Crystal & Symmetry & Case & Theory & Remark & Result & experimental value \\
\hline
BiLiSe₂ & #43 & - & DFT-HSE06 & - & calculated least direct gap 1.11 eV & - \\
chalcopyrite-type zinc silicon phosphide & - & - & r2SCAN+rVV10 & - & calculated least direct gap 1.50 eV & smallest direct gap 3.03 eV (80 K, thermoreflection) \\
neodymium dititanate (Nd₂Ti₂O₇) & #2 & - & DFT-HSE06 & 4f levels left out & calculated band gap 4.61 eV & - \\
nickeline (nickel arsenide) & - & - & DFT-r2SCAN & - & mean absorption of a small sphere in water from 700 to 1350 nm 4.1 μm² per μm³; mean absorption of a small sphere in water from 400 to 700 nm 23.5 μm² per μm³ & - \\
Hf₂SrSe₄ & #10 & - & r2SCAN+rVV10 & - & volume 25.6 Å³/atom & - \\
Si3P2 & C2/m & temperature: 300 & Boltzmann equation in r2SCAN & - & mean lattice thermal conductivity at 300 K by the Boltzmann equation in r2SCAN 42.82 W/(m K) & - \\
InCsCl₄ & #62 & - & r2SCAN+rVV10 & - & volume 33.9 Å³/atom & - \\
GaIn₂FeSe₄ & #1 & - & r2SCAN+rVV10 & - & energy of formation -0.44 eV/atom & - \\
ZrLuCN & #123 & - & DFT-r2SCAN & - & volume 13.1 Å³/atom & - \\
NaZnP & Pnma & - & DFT-r2SCAN & - & hole mass in the heaviest direction 1.00 mₑ; holes' distance to the next band at their edge 0.05 eV; electrons' least distance to the next band, among the states near their edge 0.00 eV; holes' least distance to the next band, among the states near their edge 0.00 eV; distance from the electrons' edge to the other spin's 0.00 eV; distance from the holes' edge to the other spin's 0.00 eV & - \\
Ga₂Sr₃Se₆ & #15 & - & r2SCAN+rVV10 with independent particles and HSE06's gap, at long wavelengths & - & long-wave birefringence by independent particles 0.077; long-wave refractive index by independent particles 2.37 & - \\
rubidium hexafluorotantalate (RbTaF₆) & #148 & - & DFT-r2SCAN & - & density 4.85 g/cm³ & - \\
Cd₂Lu & #191 & - & DFT-r2SCAN & - & energy of formation -0.29 eV/atom & - \\
ScAgTe₂ & #166 & - & HSE06 with spin-orbit coupling & - & excess of the least direct gap over the band gap by HSE06 with spin-orbit coupling 0.67 eV; narrowing of HSE06's band gap by spin-orbit coupling 0.30 eV & - \\
Nb₂PTe₂ & #194 & - & r2SCAN+rVV10 & - & highest plasma frequency of any direction 3.09 eV; difference between the highest and the lowest plasma frequency 1.84 eV & - \\
Be₂LiKF₆ & #1 & - & r2SCAN+rVV10 & - & energy of formation -3.37 eV/atom & - \\
Mo₂Sc & #227 & - & DFT-r2SCAN & - & net moment 0.00 μB/atom & - \\
Lu₂PbF₈ & #12 & - & DFT-r2SCAN & - & volume 12.9 Å³/atom & - \\
Sb₄O₅ & #44 & gap: HSE06, wavelength: 589, thickness: 500 & r2SCAN with spin-orbit coupling, by independent particles and with the shift to HSE06's gap, at long wavelengths & - & long-wave refractive index by independent particles with spin-orbit coupling 2.16; long-wave birefringence by independent particles with spin-orbit coupling 0.003 & - \\
CoRhAl2 & Fm-3m & - & DFT-r2SCAN & - & density 7.19 g/cm³; energy above competing phases 18 meV/atom; cohesive energy 5.17 eV/atom; states at Fermi level 0.24 per eV per atom & - \\
Re₂B₃ & #194 & - & DFT-r2SCAN & - & volume 9.7 Å³/atom & - \\
Co₄LaSi₃P₉ & #146 & - & DFT-HSE06 & - & calculated band gap 0.06 eV & - \\
PtPbO₂ & #74 & - & DFT-r2SCAN & - & volume 15.4 Å³/atom & - \\
AlCsSiS₄ & #5 & - & r2SCAN+rVV10 & - & density 2.27 g/cm³; cohesive energy 4.30 eV/atom & - \\